{"compound": "one Ga atom on a free-standing octahedral (1T) PtSe2 monolayer missing one Se atom from the upper face and a nearest Se atom from the lower face", "system": "at its final position after adsorption", "method": "r2SCAN+rVV10", "remark": "this method missed its lab check", "distance from the sheet's mid-plane [Å]": 0.90}
{"compound": "isolated Cs atom on free-standing monolayer 1H-MoS2 containing a tilt grain boundary of misorientation angle 21.8° made of 5- and 7-membered rings with S-S homoelemental bonds", "system": "transition state for permeation through the layer", "method": "r2SCAN+rVV10", "distance from the sheet's mid-plane [Å]": 0.00, "Bader charge of Cs [e]": 0.61, "shortest Cs-Mo distance [Å]": 2.58, "shortest Cs-S distance [Å]": 2.83, "deformation energy of the sheet [eV]": 4.80}
{"compound": "single hydrogen atom on an unsupported h-BN monolayer missing one boron atom", "system": "at the penetration transition state", "method": "r2SCAN+rVV10", "remark": "the top is no saddle, but the path's highest minimum", "distance from the sheet's mid-plane [Å]": 0.36, "Bader charge of H [e]": 0.49, "magnetic moment in the PAW sphere of H [μB]": 0.00, "shortest distance from the guest H to the sheet's N [Å]": 1.01, "largest displacement of an atom of the sheet [Å]": 0.71, "deformation energy of the sheet [eV]": 0.15}
{"compound": "one Cl atom on free-standing monolayer h-BN with a four-atom hole (one N and its three neighbours) whose 6 rim atoms are replaced by O", "system": "at the transition state for passing through", "method": "r2SCAN+rVV10", "distance from the sheet's mid-plane [Å]": 0.05, "Bader charge of Cl [e]": -0.09, "magnetic moment in the PAW sphere of Cl [μB]": 0.67, "shortest distance from the guest Cl to the sheet's O [Å]": 2.59, "shortest distance from the guest Cl to the sheet's B [Å]": 2.96, "largest displacement of an atom of the sheet [Å]": 0.64}
{"compound": "one Pt atom on free-standing monolayer 1H-MoS2 with Re in place of one Mo", "system": "at its deepest site", "method": "r2SCAN+rVV10", "remark": "a lower state that displaces an atom of the sheet isn't counted", "distance from the sheet's mid-plane [Å]": 2.79, "Bader charge of Pt [e]": 0.02, "Hirshfeld moment of Pt [μB]": 0.33, "net spin moment [μB]": 1, "shortest Pt-S distance [Å]": 2.27, "shortest Pt-Re distance [Å]": 2.81}
{"compound": "one Ni atom on unsupported monolayer h-BN with a hole formed by removing one N and its three neighbours, its 6 rim atoms each bonded to one H", "system": "transition state for permeation through the layer", "method": "r2SCAN+rVV10", "distance from the sheet's mid-plane [Å]": 1.12, "Bader charge of Ni [e]": 0.17, "Hirshfeld moment of Ni [μB]": 0.11, "net spin moment [μB]": 0.0}
{"compound": "one Xe atom on free-standing monolayer h-BN with a 13-atom hole (the three rings about one B) whose 9 rim atoms each carry one H", "system": "at the equilibrium physisorption geometry", "method": "r2SCAN+rVV10", "distance from the sheet's mid-plane [Å]": 1.51, "lateral distance from the defect's centre [Å]": 0.20, "Bader charge of Xe [e]": 0.02, "shortest distance from the guest Xe to the sheet's H [Å]": 3.27, "largest displacement of an atom of the sheet [Å]": 0.10, "net spin moment [μB]": 0.00}
{"compound": "one In atom on free-standing graphene with a single C vacancy under 2% biaxial tensile strain", "system": "transition state for permeation through the layer", "method": "r2SCAN+rVV10", "distance from the sheet's mid-plane [Å]": 0.06, "Bader charge of In [e]": 1.27, "Hirshfeld moment of In [μB]": 0.06, "net spin moment [μB]": 1, "shortest In-C distance [Å]": 1.91, "deformation energy of the sheet [eV]": 2.90}
{"compound": "one S atom on free-standing monolayer h-BN with a four-atom hole (one B and its three neighbours)", "system": "in its as-landed position", "method": "r2SCAN+rVV10", "remark": "bonds of the sheet break open", "distance from the sheet's mid-plane [Å]": 1.10, "Bader charge of S [e]": -1.26, "magnetic moment in the PAW sphere of S [μB]": 0.00, "shortest distance from the guest S to the sheet's B [Å]": 1.81, "largest displacement of an atom of the sheet [Å]": 0.58, "net spin moment [μB]": 0.00}
{"compound": "one N atom on free-standing monolayer h-BN with an O-substituted single B vacancy (its 3 rim atoms replaced by O)", "system": "in its deepest potential well", "method": "r2SCAN+rVV10", "remark": "bonds of the sheet break open; a lower state that displaces an atom of the sheet isn't counted", "distance from the sheet's mid-plane [Å]": 1.33, "Bader charge of N [e]": -0.76, "magnetic moment in the PAW sphere of N [μB]": 0.66, "shortest distance from the guest N to the sheet's N [Å]": 1.42, "shortest distance from the guest N to the sheet's B [Å]": 1.46, "largest displacement of an atom of the sheet [Å]": 1.12}
{"compound": "one Se atom on free-standing monolayer 1H-MoS2 with two S vacancies, one in each face and as close as they can be", "system": "in its as-landed position", "method": "r2SCAN+rVV10", "distance from the sheet's mid-plane [Å]": 1.80, "Bader charge of Se [e]": -0.46, "magnetic moment in the PAW sphere of Se [μB]": 0.00, "shortest distance from the guest Se to the sheet's Mo [Å]": 2.50, "largest displacement of an atom of the sheet [Å]": 0.18, "net spin moment [μB]": 0.00}